According to PET-MAD-S 1.6+D3(BJ) (machine-learned potential), ordered KInAs0.75P0.25 (P1) has a max. Γ phonon freq. (computed cell) of 259.7 cm⁻¹ and a mixing enthalpy with respect to C2/m KInP and C2/m KInAs of 1.134 meV atom⁻¹.
According to PET-OMat-S+D3(BJ) (machine-learned potential), ordered In0.6Ga0.2Al0.2As0.2Sb0.8 (Pm) has a max. Γ phonon freq. (computed cell) of 347.9 cm⁻¹ and a mixing enthalpy with respect to R3m In4AlAsSb4 and R3m Ga4AlAsSb4 of 13.47 meV atom⁻¹.
At the MACE-MPA-0 (machine-learned potential) level, SrAl6 (P4/mmm) shows a max. Γ phonon freq. (computed cell) of 356.5 cm⁻¹.
According to MACE-MPA-0+D3(BJ) (machine-learned potential), CsLiCuAgBr4 (C2) has a max. Γ phonon freq. (computed cell) of 308.0 cm⁻¹.
At the SevenNet-0 (machine-learned potential) level, Ta2Pt2SiGe (Pmn21) shows a max. Γ phonon freq. (computed cell) of 358.1 cm⁻¹.
At the PET-OMat-S (machine-learned potential) level, Co2Ru4Ge2Si (Amm2) shows a max. Γ phonon freq. (computed cell) of 391.3 cm⁻¹.
According to PET-MAD-S 1.6 (machine-learned potential), In2AsSb (P-4m2) has a max. Γ phonon freq. (computed cell) of 198.0 cm⁻¹.
At the PBEsol level, Y4Sc2O9 (P21/c) shows a max. Γ phonon freq. (computed cell) of 754.9 cm⁻¹.
According to SevenNet-0+D3(BJ) (machine-learned potential), ordered Cd0.5Hg0.5Se0.25Te0.5S0.25 (Cm) has a max. Γ phonon freq. (computed cell) of 246.3 cm⁻¹ and a mixing enthalpy with respect to P3m1 Cd2Hg2SeTe3 and P3m1 Cd2Hg2SeS3 of 0.152 meV atom⁻¹.
At the PET-OMAD-S (machine-learned potential) level, BeZnHg3Te5 (Pm) shows a max. Γ phonon freq. (computed cell) of 462.6 cm⁻¹ and a mixing enthalpy with respect to R3m BeZn4Te5 and R3m BeHg4Te5 of 5.411 meV atom⁻¹.
At the PET-OMat-S (machine-learned potential) level, FeMn5Pt4 (Amm2) (remark: doubtful: it relaxed to a cell whose proportions differ from the given one's by over 8%) shows a max. Γ phonon freq. (computed cell) of 266.9 cm⁻¹.
According to PBEsol, Rb3RhCl2F4 (C2/m) has a max. Γ phonon freq. (computed cell) of 497.5 cm⁻¹.